crystal  symmetry  method  result
Zr₃Bi₂Sb  Cmcm  r2SCAN+rVV10  mean net atomic charge of Zr from Bader analysis 1.17 e; mean net atomic charge of Bi from Bader analysis -1.00 e; mean net atomic charge of Sb from Bader analysis -1.51 e
Y₂Ni₃Cu  P6₃/mmc  r2SCAN  mean net atomic charge of Y from Bader analysis 1.48 e; mean net atomic charge of Ni from Bader analysis -0.78 e; mean net atomic charge of Cu from Bader analysis -0.61 e